## Au<sub>3</sub>Al<sub>2</sub> (100) [Pnma, #62], 11.9 Å thick
DFT (PBEsol) results
vacuum work function: 4.45 eV

## ScHfZn2 [Fm-3m], (110) surface, 4.6 Å film
DFT-LDA results
vacuum work function: 3.06 eV